r2SCAN on HSE06 geometries predicts that the N-N pair (N(O)–N(O)) in theta-aluminum(III) oxide (charge +1, spin 1/2, on the O site with 3 Al at a mean 1.79 Å and the O site with 3 Al at a mean 1.79 Å, about C2h symmetry, nucleus: O with 3 Al at 1.73 to 1.91 Å, 3.22 Å from the atom with the most spin, mean of 4 alike) (remark: this charge is never the stable one) has a quadrupole coupling eQVzz/h of ¹⁷O of 3.06 MHz and a net spin on the atom (in its Voronoi cell) of 0.003 electrons.

DD-PBE0 on HSE06 geometries predicts that W on the Hf site in ordered Hf0.5Zr0.5O2 in Pc, no. 7 (polar orthorhombic phase, Hf and Zr in alternate (001) planes, charge -1, spin 3/2, about C1 symmetry, nucleus: O with 1 Hf at 2.03 Å and 2 Zr at 2.03 to 2.14 Å, 2.8 Å from the atom with the most spin) (remark: the sign means little, as η is near 1) has a quadrupole coupling eQVzz/h of ¹⁷O of 0.79 MHz.